Simulation summary

acac_ad + CH3OH_ad → Hacac_ad + CH3O_ad on the (10-15) surface of Ru (Hacac: acetylacetone (enol), acac: acetylacetonate) was studied in harmonic transition-state theory on optB88-vdW//rev-vdW-DF2 (remark: the same calculation in rev-vdW-DF2 missed its lab check on barriers), where its log10 of the site-normalized backward rate constant in s⁻¹ at unit coverages, 300 °C equals 9.0.
an isolated Mo adatom on Co(0001) with 25% Ge in the top layer was studied in RPBE (remark: not checked against measurements; functionals disagree on its spin; the added element's arrangement is assumed), where its E_d (hopping, easiest direction) equals 0.459 eV and its adatom–substrate atom exchange barrier equals 0.679 eV.
Within transition-state theory on optB88-vdW//r2SCAN+rVV10, the reaction [C4H9O3P]H* + HfCl4 → [C4H9O3P]HfCl3* + HCl at a full inhibitor layer of butylphosphonic acid (bound by BuPO3H2 → PC4H10O3* + ½ H2; 5.9 per nm²) on bare Mo(110) (1.54 nm² cell, gas at 10 Pa) (remark: not checked against measurements; from a constrained structure, not a true saddle; the final products' energy is unknown; with estimated vibrations) is found to have a log10(net TOF / s⁻¹) at 150 °C, without competing reactions of -50.2, a log10(net TOF / s⁻¹) at 250 °C, without competing reactions of -40.6 and a log10(net TOF / s⁻¹) at 350 °C, without competing reactions of -34.1.
Zn interstitial in a-SiO2 (q = 0, mean over supercells) was studied in r²SCAN (remark: a learned potential made the glass), where its Q_Bader(Zn) at the saddle point of the migration path equals 0.13 e, its saddle-point net spin moment for migration equals 0 Bohr magnetons, its closest-atom distance from Zn in the transition-state configuration for migration equals 2.58 Å and its distortion energy of the amorphous matrix at the saddle point for migration equals 0.35 eV.
Within optB88-vdW//rev-vdW-DF2, the reaction 13/3 AlH3(N(CH3)3)(g) + TiI4(g) → Al3Ti(s) + 4/3 AlI3(g) + 13/3 N(CH3)3(g) + 13/2 H2(g) (remark: this method missed its lab check, putting depositions too far uphill) is found to have a ΔE_el for the reaction of 0.17 eV, a Δ_rG at 200 °C, p_i = 1 bar for every gas of -3.95 eV, a Δ_rG at 300 °C, p_i = 1 bar for every gas of -4.74 eV and a Δ_rG at 400 °C, p_i = 1 bar for every gas of -5.55 eV.
Within r2SCAN+rVV10, HF(ads) on bare monoclinic-phase HfO2(001) (coverage 0.95 per nm², reacted: split into F (on Hf) and H (on O), 1 F-H bond opened) (remark: the surface is metastable, as it has a lower form) is found to have a shortest adsorbate–surface F–Hf distance of 1.95 Å, a shortest adsorbate–surface H–O distance of 0.97 Å and a d_min(H···F) for O-H···F hydrogen bonds donated by the surface of 1.95 Å.
Within PBEsol on HSE06 geometries, Zn on Si's site next to Zn on Si's site in diamond cubic Si (space group Fd-3m) (charge 0, spin 1, about D3d symmetry, nucleus: Zn with 3 Si at 2.38 Å and 1 Zn at 2.80 Å, part of the defect, 2.38 Å from the atom with the most spin, mean of 2 alike) (remark: the ground state is unsure; probably depends on the cell's size) is found to have a C_Q(⁶⁷Zn) of 50.4 MHz and a Voronoi atomic spin population ρ of 0.094 electrons.
Within transition-state theory on r2SCAN+rVV10, the reaction Si-O + H2O → Si-OH + H-O of one molecule with one Si-O bond in porous carbon-doped oxide (SiCOH) with a methyl-to-silicon ratio of 2:3 (Si27C18O45H54 supercell) (one bond selected for low E_TS, r = 1.61 Å, CN(attacked Si) = 4 O, CN(leaving O) = 2 Si, θ(Si–O–Si) = 133°) (remark: not checked against measurements; the glass is a bond-switching model; no tunnelling or back reaction) is found to have a log10(A/s⁻¹) at 900 °C (ZPE term included in A) of 10.9.
An In atom (bonded to 5 O at 2.06 to 2.15 Å) in low-density amorphous structure of InGaZnO4 at 5.24 grams per cubic centimetre (quenched structure 1, no defects) was studied in LAK on r2SCAN geometries (remark: such values missed their lab check, which had only other elements; a learned potential made the glass), where its ¹¹⁵In quadrupolar coupling constant C_Q equals 216 MHz.
a free pair of neutral cobalt and tin atoms (lowest-energy spin-unrestricted solution found) was studied in scalar-relativistic r2SCAN, where its number of unpaired electrons (n_α − n_β) at r = 0.7 Å equals 3, its number of unpaired electrons (n_α − n_β) at r = 0.8 Å equals 3, its number of unpaired electrons (n_α − n_β) at r = 0.9 Å equals 3, its number of unpaired electrons (n_α − n_β) at r = 1 Å equals 3, its number of unpaired electrons (n_α − n_β) at r = 1.1 Å equals 3 and its number of unpaired electrons (n_α − n_β) at r = 1.2 Å equals 1.
An O atom (bonded to 3 In and 1 Zn; 3.51 Å from the defect) at an O vacancy (charge +2; the missing O was bonded to 3 In and 1 Ga; nearest metals In at 2.0 Å, In at 2.4 Å, In at 2.7 Å, Ga at 2.9 Å and In at 3.2 Å) in amorphous 4:2:3 indium-gallium-zinc oxide was studied in LAK on r2SCAN geometries (remark: such values missed their lab check; a learned potential made the glass), where its ¹⁷O QCC (C_Q) equals -1.52 MHz.
A Zr atom (bonded to 6 O at 1.99 to 2.43 Å and 1 Pt at 3.26 Å; 2.9 Å into the amorphous ZrO2 from the electrode's outer plane) in a stack of Pt(111)/a-ZrO2/Pt(111) was studied in PBEsol ΔSCF on r2SCAN geometries (remark: atoms' shifts narrowly missed their lab check; one small model of the interface; the shift's zero is unsure by a few tenths of an eV), where its Zr 3d BE shift (reference: mean peak position in amorphous ZrO2, 3–5.5 Å from the metal) equals -0.37 eV, its initial-state Zr 3d core-level BE shift (zero at the mean line 3–5.5 Å from the metal in amorphous ZrO2) equals -0.20 eV and its final-state screening component of the Zr 3d XPS shift relative to the mean line 3–5.5 Å into the amorphous ZrO2 from the metal equals -0.17 eV.
Within ωB97M-V/SMD//B3LYP-D4, the aqueous cleavage of the Ge-S bond of GeH2(OH)-SGeH3 (a cluster model of GeS2) by HCl (3 further explicit waters, etchant at 1 mol/L, its parts already together, direct path with no adduct) (remark: this method missed its lab check) is found to have an electronic energy of the reactant complex relative to the isolated reactants of -42.3 kJ mol⁻¹, an electronic energy of the transition state relative to the separated reactants (Ge-Cl forms, Ge-S breaks and H transfer) of 25.1 kJ/mol and a ΔE_el(separated reactants → product complex) of -22.6 kJ mol⁻¹.
Within PBEsol on r2SCAN+rVV10 geometries, rutile TiO2 with 2 Ti replaced by Al and 1 oxygen vacancy in a supercell of 8 formula units ((110) film, biaxial strain ε = 0%, minimum-energy configuration among those sampled, Cm space group, ideal rutile coordinates with a ≤ b) (remark: not checked against measurements) is found to have a mean O Born charge Z* parallel to a of -2.54 e, an average Born effective charge of O along the b axis of -2.54 e and a ⟨Z*_cc⟩ of O of -3.02 e.
Within RPBE, Ru-site Mg in Ru2Al3 (space group I4/mmm) (remark: not checked against measurements) is found to have a ΔE_f relative to the most stable Mg site (Ru-rich limit set by E_f = 0 for a native defect) of 2.60 eV, a ΔE_f relative to the most stable Mg site (Al-rich limit set by E_f = 0 for a native defect) of 0.00 eV and a ΔE_f relative to the most stable Mg site (midpoint chemical potentials) of 0.87 eV.
Within DD-RSH-CAM, Ta in an interstitial position in indium monophosphide (remark: a lower state may be missing; a charge may not be stable; unreliable, as a larger cell changes the relaxation energy greatly; this method missed its lab check on levels) is found to have a relaxation energy for electron capture in charge state +3 of 0.19 eV and a ⟨ħω⟩ (e⁻ capture, initial q = +3) of 27 meV.
A Hf atom (in C6H20GeHfN3O3; bonded to 3 N and O, and to O of the surface) of the adsorbed product of the step Ge-O-H* + Hf(NMe2)4 → Ge-O-Hf(NMe2)3* + HNMe2 (earlier: GeCl4 binds at O-H and loses Cl as HCl, then H2O replaces the grafted group's Cl with OH, releasing HCl (three times)) on α-cristobalite SiO2(101) surface with 4.9 single silanol groups per nm² (adsorbed at a surface density of 0.61 × 10¹⁴ per cm²) was studied in r2SCAN ΔSCF on r2SCAN+rVV10 geometries (remark: its lab check passed, but had no case like this; its calibration, in a metal, may not carry over; the product may have lower forms; less sure for a transition metal in a compound), where its Hf 4f7/2 XPS peak position on a binding-energy scale zeroed at the adsorbate-free surface's vacuum level and calibrated with one measured line equals 20.82 eV.
ZrRhGe (space group Pnma) (at the r2SCAN equilibrium geometry, lattice constants ordered b < a < c) was studied in r2SCAN+SOC + Boltzmann transport with a constant mean free path (remark: the same calculation in r2SCAN missed its lab check), where its 1/(e·abs(mean R_H)) at 295 K equals 7.32 ×10²² cm⁻³ and its 295 K Hall mobility per nm of MFP equals 0.491 cm² V⁻¹ s⁻¹.
Within ωB97M-V//ωB97X-D3(BJ), the gas-phase dissociative electron attachment e⁻ + Si2H6 → SiH3⁻ + SiH3 (remark: not checked against measurements) is found to have a minimum energy thermochemically required for the reaction at 0 K of 1.84 eV.
Within HSE06 on r2SCAN geometries, a Zn atom (bonded to 5 O; 3.95 Å from the defect) at an O vacancy holding one H (charge +1; as H on metal; the missing O was bonded to 2 In and 2 Zn; nearest metals Zn at 2.0 Å, In at 2.2 Å, Zn at 2.2 Å, In at 2.3 Å and Ga at 3.7 Å) in amorphous 5:1:6 indium-gallium-zinc oxide (remark: such values missed their lab check; a learned potential made the glass) is found to have a ⁶⁷Zn quadrupolar coupling constant C_Q of 22.3 MHz.
Cu on Si's site in 4H-SiC (space group P63mc) (in its lowest form at each charge) was studied in HSE06 (remark: not checked against measurements), where its (−1/−2) defect level above the top of the valence band equals 1.95 eV, its dε(-1/-2)/dP, referenced to the VBM equals 6 meV/GPa and its ∂(E_CBM − ε(-1/-2))/∂P equals -4 meV/GPa.
Within r²SCAN, the Mo2N (fcc metal with ordered N in half of its octahedral holes)(001) / fcc Cu(111) junction (bottom layer named first, 3:10 surface-cell coincidence, residual strain ≤ 1.5%, close-packed rows at 14° to those of the preceding crystal) (remark: this method missed its lab check; an idealized interface) is found to have an adhesion energy of copper on Mo2N of 2.41 J/m^2.
an isolated pair of neutral V and Re atoms (lowest electronic state found, relative to the separate atoms) was studied in scalar-relativistic CCSD(T) (remark: not checked against measurements; lacks spin-orbit coupling, which matters here), where its potential energy of interaction with the atoms 1 Å apart equals 122.3 eV, its potential energy of interaction with the atoms 1.1 Å apart equals 70.11 eV, its potential energy of interaction with the atoms 1.2 Å apart equals 38.71 eV, its potential energy of interaction with the atoms 1.3 Å apart equals 19.77 eV, its potential energy of interaction with the atoms 1.4 Å apart equals 8.611 eV and its potential energy of interaction with the atoms 1.5 Å apart equals 2.323 eV.
Within r2SCAN+rVV10, free-standing monolayer h-BN with a single B vacancy (in a periodic sheet of 71 atoms) is found to have a largest displacement of an atom as the defect relaxes of 0.33 Å.
Within GGA-PBEsol, the band of the umbrella of CH3 bonded to C (mixed with the wag of CH2 bonded to C and N; 3 modes per cell) at the reacting site after the step O-H* + Hf(NEtMe)4 → O-Hf(NEtMe)3* + HNEtMe on Ge(100)-2×1 saturated with one OH and one H per dimer (OH groups aligned on one side of the row) (computational cell 1.3 nm² in area) (remark: not checked against measurements; the product may have lower forms; rough, from few k-points) is found to have an integrated IR absorption intensity per cell, summed over both in-plane polarisations of 68 km/mol.
Within HSE06 on r2SCAN+rVV10 geometries, the polar Pca2₁ phase of ZrO2 with 6.25 cat.% Sc and F on 3.12% of anion sites (zero stress, one Zr30Sc2O62F2 SQS supercell, coherent switching, oxygen moving across the cation planes, Pbcm pathway) (remark: not checked against measurements) is found to have a ferroelectric switching barrier of 154.3 meV per formula unit.
structurally amorphous Ta36Si24N40 (quenched from the melt) was studied in GGA-PBEsol (remark: a learned potential made the glass), where its mass density ρ equals 9.63 g/cm3.
Within PBE0-D3(BJ)//ωB97X-D3(BJ), the gas-phase dissociative electron attachment e⁻ + 1-C6H12 → CH2CHCH2CH2CH2⁻ + CH3 (parent molecule: 1-hexene) (remark: not checked against measurements) is found to have a minimum energy thermochemically required for the reaction at 0 K of 3.70 eV.
Within r²SCAN, LaPd2Ga3 (space group P6/mmm) (r2SCAN-relaxed structure) is found to have a (ρ₀λ)_a, constant mean free path of 10.8 ×10⁻¹⁶ Ω m², a ρ₀λ product along c (constant mean free path approximation) of 16.8 ×10⁻¹⁶ Ω m² and a ρλ product (constant mean free path, from the direction-averaged conductivity) of 12.3 ×10⁻¹⁶ Ω m².
a Ruddlesden-Popper Sr3Ti2O7 supercell (2 f.u.) in which Zr replaces 2 of the Ti atoms (most stable configuration found, cell and ions fully relaxed, P21/m symmetry) was studied in r2SCAN+rVV10 (remark: not checked against measurements; its symmetry isn't settled), where its greatest distance of any O atom from its ideal site equals 0.29 Å.
Within transition-state theory on optB88-vdW//r2SCAN+rVV10, the reaction SiMe3Cl → SiC3H9* + Cl* (SiMe3Cl = chlorotrimethylsilane) on TiN (100), bare (1.16 nm² periodic slab, gas held at 10 Pa) (remark: r2SCAN+rVV10 missed its lab check on sticking probabilities; its electronic state is in doubt; with estimated vibrations) is found to have an Arrhenius activation energy of the surface reaction starting from the adsorbed state at 250 °C of 1.04 eV, a log10 k_fwd (k_fwd in s⁻¹, adsorbed reactant) at 250 °C of 1.6, a log10 of the reverse rate constant in s⁻¹ at 250 °C of -3.9 and a log10 of the reaction probability at 250 °C of -8.7.
Within PBEsol ΔSCF on r2SCAN+rVV10 geometries, a surface Al atom (bonded to F and 4 O, and to O of the adsorbate; 1.8 Å below the adsorbate-free surface's top heavy atom) beside intact adsorbed MeOH on a-Al2O3 with F coverage of 7.2 nm⁻² (adsorbed at a surface density of 0.90 × 10¹⁴ per cm²) (remark: its lab check passed, but had no case like this; one small patch, and a learned potential made the glass; the surface is metastable, as it has a lower form) is found to have an Al 2p3/2 core-level shift with respect to the substrate line of 0.67 eV.